Computed values

compound  space group  case  method  result
Ti3Fe4Ge4  Immm  -  DFT-r2SCAN  density 6.90 g/cm³; cohesive energy 4.71 eV/atom; states at Fermi level 0.53 per eV per atom
(PH₄)(H₂PO₂)  Cmme, orthorhombic  -  r2SCAN+D4  net magnetic moment 0.0 μB per atom
LiSi2BO6  P1  -  DFT-PBEsol  density 2.65 g/cm³
YbVO4  I41/amd  -  DFT-r2SCAN  capacity for Li down to 0.05 V 558 mAh/g; change of volume with Li down to 0.05 V 45 %
Mg₂SbN₃  Cc, monoclinic  -  DFT-HSE06  theoretical least direct gap 2.48 eV; density 4.39 g/cm³
Sr₂Cu₃Au  P6/mmm, hexagonal  -  DFT-r2SCAN  net magnetic moment 0.0 μB per atom
BaSrGeO₄  Pnma, orthorhombic  -  DFT-r2SCAN  density 5.46 g/cm³; energy above competing phases 6 meV/atom; cohesive energy 5.46 eV/atom
Sm₂Bi  P6̄2m, hexagonal  -  DFT-PBEsol  energy to lift an f electron into the empty bands, in the Hubbard-I limit 5.4 eV
CsRbLu2O4  P2/c  -  DFT-HSE06  theoretical band gap 4.4 eV
BaFe₂O₂S₂  Pmna, orthorhombic  transition: Néel  r2SCAN fit to orders, Monte Carlo  Néel temperature by the fit to orders 760 K
K3MoF6  P21/c  -  r2SCAN+U  formation energy -3.0 eV per atom
ZrSnCl6  R-3  -  DFT-r2SCAN  net magnetic moment 0.0 μB per atom